{"formula": "YCuO₃", "sg": "R3̄c, No. 167", "xc": "PBEsol+DMFT", "maximum long-time d-shell magnetic moment in the paramagnetic phase [μ_B]": 0.127, "max. instantaneous d moment [μ_B]": 0.950, "quasiparticle mass renormalisation": 1.338}
{"formula": "VGe", "sg": "P2₁3, No. 198", "xc": "PBEsol+DMFT", "maximum long-time d-shell magnetic moment in the paramagnetic phase [μ_B]": 0.192, "max. instantaneous d moment [μ_B]": 1.911, "quasiparticle mass renormalisation": 1.295}
{"formula": "MgPt₂Ni", "sg": "Cmmm, No. 65", "xc": "PBEsol+DMFT", "maximum long-time d-shell magnetic moment in the paramagnetic phase [μ_B]": 0.329, "max. instantaneous d moment [μ_B]": 1.052, "quasiparticle mass renormalisation": 1.678}
{"formula": "Pb2CrSbO6", "sg": "C2/m", "xc": "PBEsol+DMFT", "maximum long-time d-shell magnetic moment in the paramagnetic phase [μ_B]": 2.917, "max. instantaneous d moment [μ_B]": 3.055}
{"formula": "ordered W₀.₅Mo₀.₅S₂", "sg": "P6̄m2, No. 187", "xc": "PBEsol+DMFT", "maximum long-time d-shell magnetic moment in the paramagnetic phase [μ_B]": 0.000, "max. instantaneous d moment [μ_B]": 1.725}
{"formula": "ZrVS₄", "sg": "P2/m, No. 10", "xc": "PBEsol+DMFT", "maximum long-time d-shell magnetic moment in the paramagnetic phase [μ_B]": 0.890, "max. instantaneous d moment [μ_B]": 1.893, "quasiparticle mass renormalisation": 1.721}
{"formula": "AgZnVS₂O₂", "sg": "C2, No. 5", "xc": "PBEsol+DMFT", "maximum long-time d-shell magnetic moment in the paramagnetic phase [μ_B]": 0.000, "max. instantaneous d moment [μ_B]": 1.584}
{"formula": "ZrRu3B", "sg": "Pm-3m", "xc": "PBEsol+DMFT", "maximum long-time d-shell magnetic moment in the paramagnetic phase [μ_B]": 0.098, "max. instantaneous d moment [μ_B]": 1.489, "quasiparticle mass renormalisation": 1.180}
{"formula": "CoAuCu", "sg": "P3m1, No. 156", "case": "+3% equibiaxial strain in (112̄0), other strain components zero", "xc": "PBEsol+DMFT", "maximum long-time d-shell magnetic moment in the paramagnetic phase [μ_B]": 1.702, "max. instantaneous d moment [μ_B]": 1.897}
{"formula": "GeRu2O6", "sg": "P-31m", "case": "on the lattice of PbRu2O6", "xc": "PBEsol+DMFT", "maximum long-time d-shell magnetic moment in the paramagnetic phase [μ_B]": 1.219, "max. instantaneous d moment [μ_B]": 2.010}
{"formula": "LiRuAs₂O₆", "sg": "R3, No. 146", "xc": "PBEsol+DMFT", "remark": "not the ground state", "maximum long-time d-shell magnetic moment in the paramagnetic phase [μ_B]": 2.386, "max. instantaneous d moment [μ_B]": 2.689}
{"formula": "Ti3Te", "sg": "Pm-3m", "xc": "PBEsol+DMFT", "maximum long-time d-shell magnetic moment in the paramagnetic phase [μ_B]": 0.313, "max. instantaneous d moment [μ_B]": 1.675, "quasiparticle mass renormalisation": 1.349}
{"formula": "MnNi₃S₄", "sg": "P4̄3m, No. 215", "xc": "PBEsol+DMFT", "maximum long-time d-shell magnetic moment in the paramagnetic phase [μ_B]": 0.122, "max. instantaneous d moment [μ_B]": 1.994, "quasiparticle mass renormalisation": 1.348}
{"formula": "TaWNi", "sg": "Ima2, No. 46", "xc": "PBEsol+DMFT", "maximum long-time d-shell magnetic moment in the paramagnetic phase [μ_B]": 0.043, "max. instantaneous d moment [μ_B]": 1.090, "quasiparticle mass renormalisation": 1.067}
{"formula": "CoIn₂", "sg": "I4/mcm, No. 140", "xc": "PBEsol+DMFT", "maximum long-time d-shell magnetic moment in the paramagnetic phase [μ_B]": 0.230, "max. instantaneous d moment [μ_B]": 1.401, "quasiparticle mass renormalisation": 1.399}
{"formula": "Fe₂Al₃", "sg": "I4/mmm, No. 139", "xc": "PBEsol+DMFT", "maximum long-time d-shell magnetic moment in the paramagnetic phase [μ_B]": 0.295, "max. instantaneous d moment [μ_B]": 1.624, "quasiparticle mass renormalisation": 1.435}
{"formula": "Zr₂Nb₄C₃", "sg": "P3̄m1, No. 164", "xc": "PBEsol+DMFT", "maximum long-time d-shell magnetic moment in the paramagnetic phase [μ_B]": 0.104, "max. instantaneous d moment [μ_B]": 1.698, "quasiparticle mass renormalisation": 1.053}
{"formula": "Sn₃NbS₂Se₃", "sg": "P3m1, No. 156", "xc": "PBEsol+DMFT", "maximum long-time d-shell magnetic moment in the paramagnetic phase [μ_B]": 0.298, "max. instantaneous d moment [μ_B]": 1.815, "quasiparticle mass renormalisation": 1.177}
{"formula": "ZrCoNiSi₂", "sg": "I4̄m2, No. 119", "case": "[001] axis strained uniaxially by -2%", "xc": "PBEsol+DMFT", "maximum long-time d-shell magnetic moment in the paramagnetic phase [μ_B]": 0.388, "max. instantaneous d moment [μ_B]": 1.376, "quasiparticle mass renormalisation": 1.467}
{"formula": "Ti₂GaN", "sg": "R3̄m, No. 166", "xc": "PBEsol+DMFT", "maximum long-time d-shell magnetic moment in the paramagnetic phase [μ_B]": 0.056, "max. instantaneous d moment [μ_B]": 1.548, "quasiparticle mass renormalisation": 1.189}
{"formula": "Y₂RhGe", "sg": "Amm2, No. 38", "xc": "PBEsol+DMFT", "maximum long-time d-shell magnetic moment in the paramagnetic phase [μ_B]": 0.045, "max. instantaneous d moment [μ_B]": 1.188, "quasiparticle mass renormalisation": 1.026}
{"formula": "Ba₂Fe₂OS₂F₂", "sg": "I4/mmm, No. 139", "xc": "PBEsol+DMFT", "maximum long-time d-shell magnetic moment in the paramagnetic phase [μ_B]": 3.806, "max. instantaneous d moment [μ_B]": 3.834}
{"formula": "Ba₂TiS₂Te₂", "sg": "I4/mmm, No. 139", "xc": "PBEsol+DMFT", "maximum long-time d-shell magnetic moment in the paramagnetic phase [μ_B]": 0.042, "max. instantaneous d moment [μ_B]": 1.483, "quasiparticle mass renormalisation": 1.055}
{"formula": "SrNi₂As₂", "sg": "I4/mmm, No. 139", "case": "-1.5% biaxial strain parallel to (100)", "xc": "PBEsol+DMFT", "maximum long-time d-shell magnetic moment in the paramagnetic phase [μ_B]": 0.053, "max. instantaneous d moment [μ_B]": 0.961, "quasiparticle mass renormalisation": 1.260}
{"formula": "FeTaTeSe₂", "sg": "Pm, No. 6", "xc": "PBEsol+DMFT", "remark": "not the ground state", "maximum long-time d-shell magnetic moment in the paramagnetic phase [μ_B]": 2.533, "max. instantaneous d moment [μ_B]": 2.734}
{"formula": "Sr2Ca2Ru4SiGe3", "sg": "I4mm", "case": "+1.6% biaxial strain in the (001) plane", "xc": "PBEsol+DMFT", "maximum long-time d-shell magnetic moment in the paramagnetic phase [μ_B]": 0.051, "max. instantaneous d moment [μ_B]": 1.402, "quasiparticle mass renormalisation": 1.072}
{"formula": "TiPtCuIn", "sg": "F4̄3m, No. 216", "case": "in the unit cell of TiNiCuIn", "xc": "PBEsol+DMFT", "maximum long-time d-shell magnetic moment in the paramagnetic phase [μ_B]": 0.118, "max. instantaneous d moment [μ_B]": 1.616, "quasiparticle mass renormalisation": 1.120}
{"formula": "Zr₃Pd₄Sb₄", "sg": "I4̄2m, No. 121", "xc": "PBEsol+DMFT", "maximum long-time d-shell magnetic moment in the paramagnetic phase [μ_B]": 0.000, "max. instantaneous d moment [μ_B]": 0.789}
{"formula": "Ta₂Nb₂C₃", "sg": "R3m, No. 160", "xc": "PBEsol+DMFT", "maximum long-time d-shell magnetic moment in the paramagnetic phase [μ_B]": 0.045, "max. instantaneous d moment [μ_B]": 1.665, "quasiparticle mass renormalisation": 1.041}
{"formula": "Nb₃MoCo₂", "sg": "Fmm2, No. 42", "xc": "PBEsol+DMFT", "maximum long-time d-shell magnetic moment in the paramagnetic phase [μ_B]": 0.144, "max. instantaneous d moment [μ_B]": 1.800, "quasiparticle mass renormalisation": 1.182}
{"formula": "V₄AlC₂P", "sg": "P6̄m2, No. 187", "xc": "PBEsol+DMFT", "maximum long-time d-shell magnetic moment in the paramagnetic phase [μ_B]": 0.122, "max. instantaneous d moment [μ_B]": 1.780, "quasiparticle mass renormalisation": 1.197}
{"formula": "NbRh₂Zn", "sg": "Fmmm, No. 69", "xc": "PBEsol+DMFT", "maximum long-time d-shell magnetic moment in the paramagnetic phase [μ_B]": 0.039, "max. instantaneous d moment [μ_B]": 1.702, "quasiparticle mass renormalisation": 1.108}